Simulation summary

Compound & Symmetry & System & Theory & Remark & Result \\
\hline
tetragonal Zn2TiO4 & - & V_Ti[0] center, μ_Ti at the Ti-rich limit & DFT (r2SCAN) & - & energy of formation 13.7 eV \\
rhombohedral Tl3S4(0001) slab & R-3m, No. 166 & - & r²SCAN+rVV10 & - & E_vac − E_F 6.0 eV \\
Hf2MnIr & Fm-3m & - & DFT (r2SCAN) & - & net magnetic moment μ 0.0 μB per atom \\
tetragonal zircon BiVO4(100) slab & I41/amd, No. 141 & - & band alignment in G0W0 (on r²SCAN's bands) & - & quasiparticle ionisation energy (IE) from G_0W_0 8.41 eV; electron affinity from one-shot GW 4.33 eV; G0W0 valence band offset (hole barrier) from GaAs at the most stable surface 2.68 eV; G0W0 barrier min(Φ_e, Φ_h) for injection from GaAs -0.16 eV; E_CBM − E_CBM(GaAs) for the most stable facet in G₀W₀ -0.16 eV \\
Ba2Sc2O5 & Pbam & - & a search for surface states (r²SCAN) & may differ on a face or cut of like energy & surface band gap (semilocal DFT) 2.83 eV \\
Heusler Pd2MnIn & - & V_In[0] center, μ_In at the In-rich limit & DFT (r2SCAN) & - & energy of formation 2.4 eV \\
Cd16Zn7BeSe16S8 & Pm & - & HSEsol & - & net magnetic moment μ 0.0 μB per atom \\
tetragonal ZrPd2Cu & I4/mmm, No. 139 & - & DFT (r2SCAN) & - & formation energy per atom -0.6 eV atom⁻¹ \\